DFT results

With PET-MAD-S 1.6 (machine-learned potential), we obtain for AgInAsCl [P3m1] (-1% biaxial strain in the (0001) plane) an energy relative to the unstrained structure of 1.352 meV/atom and a mean in-plane normal stress in the tension-positive convention of -0.779 GPa. Calculations on Ca$_{2}$ScVO$_{6}$ (calcium scandium vanadium oxide) [I4/m] (biaxially strained by +2% in the (001) plane) with r2SCAN+rVV10 yield an energy relative to the unstrained structure of 8.189 meV/atom and a mean in-plane normal stress in the tension-positive convention of 5.609 GPa. With PET-OMAD-S (machine-learned potential), we obtain for Ba$_{4}$BiAs (barium bismuth arsenide) [Cmcm] ((100) plane strained biaxially by +2.25%, remaining dimensions unchanged) an energy relative to the unstrained structure of 8.029 meV/atom and a mean in-plane normal stress in the tension-positive convention of 1.357 GPa. With BLYP, we obtain for a two-dimensional (2D) nanosheet of SnPtS$_{4}$ (tin platinum sulfide) (uniaxial strain ε$_{xx}$ = +2%, x ∥ shortest lattice vector) an energy relative to the unstrained structure of 3.434 meV/atom and a uniaxial stress (tension positive) of 1.452 N/m. Calculations on antifluorite Rb2Se [Fm-3m] (+1.6% biaxial strain in the (110) plane) with PET-MAD-S 1.6 (machine-learned potential) yield an energy relative to the unstrained structure of 1.771 meV/atom and a mean in-plane normal stress in the tension-positive convention of 0.396 GPa. With PET-OMat-S (machine-learned potential), we obtain for the Mn-Fe-Ni compound MnFeNi [I4mm] (uniaxial strain ∥ [001]: +0.75%) (remark: not the ground state) an energy relative to the unstrained structure of 0.214 meV/atom and a uniaxial tensile stress (negative in compression) of 0.931 GPa. Calculations on famatinite Ga$_{0.75}$Al$_{0.25}$As (uniaxial strain ∥ [100]: +1%) with GFN1-xTB (tight binding) yield an energy relative to the unstrained structure of 0.397 meV/atom and a uniaxial tensile stress (negative in compression) of 0.531 GPa. Calculations on α-sodium metaaluminate (biaxially strained by -2.4% in the (0001) plane) with GGA-PBE yield an energy relative to the unstrained structure of 14.96 meV/atom and a mean in-plane normal stress in the tension-positive convention of -10.35 GPa. Calculations on MgZnAl$_{4}$O$_{8}$ (magnesium zinc aluminum oxide) [F$\bar{4}$3m] (biaxially strained by +1.2% in the (001) plane) with PET-OMAD-S (machine-learned potential) yield an energy relative to the unstrained structure of 2.158 meV/atom and a mean in-plane normal stress in the tension-positive convention of 2.994 GPa. Calculations on strontium selenide [Fm$\bar{3}$m] (under +3.6% shear between [001] and [110]) with PET-OMat-S (machine-learned potential) yield an energy relative to the unstrained structure of 2.663 meV/atom and a τ of 0.752 GPa. Calculations on indium monoselenide [I4/mcm] (uniaxial strain ∥ [001]: -3%) with r²SCAN yield an energy relative to the unstrained structure of 5.415 meV/atom and a uniaxial tensile stress (negative in compression) of -2.019 GPa. With GGA-PBE, we obtain for thallium(I) chloride [Fm$\bar{3}$m] (uniaxial strain ∥ [001]: +2.25%) an energy relative to the unstrained structure of 1.526 meV/atom and a uniaxial tensile stress (negative in compression) of 0.647 GPa. With Tersoff (force field), we obtain for C$_{3}$Si [P$\bar{4}$m2] (biaxially strained by -1% in the (001) plane) an energy relative to the unstrained structure of 24.45 meV/atom and a mean in-plane normal stress in the tension-positive convention of -40.12 GPa. Calculations on Mg4Ag3Au [Im-3m] (-2.25% biaxial strain in the (001) plane) with r²SCAN (remark: doubtful: the k-mesh, or the interpolation on it, may be too coarse) yield an energy relative to the unstrained structure of 4.968 meV/atom. With GGA-PBEsol, we obtain for NaTa$_{3}$O$_{8}$ (sodium tantalum oxide) [Pmmn] (uniaxial strain ∥ [010]: -2.4%) an energy relative to the unstrained structure of 3.185 meV/atom and a uniaxial tensile stress (negative in compression) of -2.861 GPa. Calculations on ThCr2Si2-type Co2PrSi2 [I4/mmm] (+1.6% (001) biaxial strain) with CHGNet 0.3.0 (machine-learned potential) yield an energy relative to the unstrained structure of 2.954 meV/atom and a mean in-plane normal stress in the tension-positive convention of 1.785 GPa. Calculations on PdNiGeSi [Pmn21] (+1.6% biaxial strain in the (001) plane, other dimensions held) with CHGNet 0.3.0 (machine-learned potential) yield an energy relative to the unstrained structure of 6.260 meV/atom and a mean in-plane normal stress in the tension-positive convention of 4.079 GPa. With WC, we obtain for rock-salt InN [Fm-3m] (+0.75% shear strain between [110] and [001]) (remark: doubtful: it includes the strain energy of another functional's geometry) an energy relative to the unstrained structure of 0.247 meV/atom. With SevenNet-l3i5 (machine-learned potential), we obtain for Ti4CoNiCu2 [P4mm] (+2.4% biaxial strain in the (110) plane) an energy relative to the unstrained structure of 14.14 meV/atom and a mean in-plane normal stress in the tension-positive convention of 6.392 GPa. With PET-MAD-S 1.6 (machine-learned potential), we obtain for Au$_{2}$P$_{3}$ (gold phosphide) [C2/m] (uniaxial strain ∥ [010]: -1.6%) an energy relative to the unstrained structure of 1.228 meV/atom and a uniaxial tensile stress (negative in compression) of -1.325 GPa. Calculations on ZrTi$_{2}$MoN$_{4}$ (zirconium titanium molybdenum nitride) [R3m] (biaxially strained by +2.4% in the (10$\bar{1}$0) plane) with PET-MAD-S 1.6 (machine-learned potential) yield an energy relative to the unstrained structure of 13.72 meV/atom and a mean in-plane normal stress in the tension-positive convention of 8.784 GPa. Calculations on CdI2-type tin(IV) selenide (biaxially strained by -1.2% in the (0001) plane) with revPBE+D3(BJ) yield an energy relative to the unstrained structure of 2.671 meV/atom and a mean in-plane normal stress in the tension-positive convention of -1.462 GPa. Calculations on NbMoO$_{5}$ (niobium molybdenum oxide) [Amm2] (biaxially strained by -1% in the (010) plane) with PET-OMat-S (machine-learned potential) yield an energy relative to the unstrained structure of 3.435 meV/atom and a mean in-plane normal stress in the tension-positive convention of -3.931 GPa. Calculations on InGaPSb [Pmm2] (-0.8% biaxial strain in the (001) plane) with GGA-PBE yield an energy relative to the unstrained structure of 0.966 meV/atom and a mean in-plane normal stress in the tension-positive convention of -0.659 GPa. Calculations on PbGe$_{3}$Se$_{4}$ [Cm] (biaxially strained by -1% in the (010) plane) with GGA-PBEsol yield an energy relative to the unstrained structure of 1.518 meV/atom and a mean in-plane normal stress in the tension-positive convention of -0.996 GPa. Calculations on thallium metal [Fm$\bar{3}$m] (under +4.5% shear between [001] and [110]) with MACE-MPA-0 (machine-learned potential) yield an energy relative to the unstrained structure of 1.552 meV/atom and a τ of 0.354 GPa. Calculations on titania(B) (uniaxial strain ∥ [010]: -2%) with PET-OMat-S (machine-learned potential) yield an energy relative to the unstrained structure of 3.560 meV/atom and a uniaxial tensile stress (negative in compression) of -4.492 GPa. Calculations on CaCd$_{2}$As$_{2}$ (calcium cadmium arsenide) [P$\bar{3}$m1] (biaxially strained by -1% in the (0001) plane) with SevenNet-0 (machine-learned potential) yield an energy relative to the unstrained structure of 1.321 meV/atom and a mean in-plane normal stress in the tension-positive convention of -0.841 GPa. With SevenNet-l3i5+D3(BJ) (machine-learned potential), we obtain for ordered Ga$_{0.5}$Al$_{0.5}$N [Cm] (biaxially strained by +2% in the (001) plane) an energy relative to the unstrained structure of 9.141 meV/atom and a mean in-plane normal stress in the tension-positive convention of 6.524 GPa. With MACE-MPA-0 (machine-learned potential), we obtain for the Th-Hg compound ThHg$_{2}$ [P6$_{3}$/mmc] ((10$\bar{1}$0) plane strained biaxially by -3.6%, remaining dimensions unchanged) an energy relative to the unstrained structure of 40.94 meV/atom and a mean in-plane normal stress in the tension-positive convention of -7.958 GPa. Calculations on ordered Mg$_{0.125}$Zn$_{0.875}$O [P3m1] (biaxially strained by -3% in the (0001) plane) with GGA-PBEsol (remark: doubtful) yield an energy relative to the unstrained structure of 15.19 meV/atom. Calculations on Pb$_{2}$ZrHfO$_{6}$ (lead zirconium hafnium oxide) [Pmm2] (biaxially strained by -1% in the (001) plane) with r²SCAN yield an energy relative to the unstrained structure of 2.318 meV/atom and a mean in-plane normal stress in the tension-positive convention of -2.411 GPa.